Computed values

- Ba2ZnGa3Al4 (space group C222), Li substituting for Ga (5-fold site), 1 in 9: HSE06 DOS near EF (about ±0.4 eV) 0.289 states/eV per atom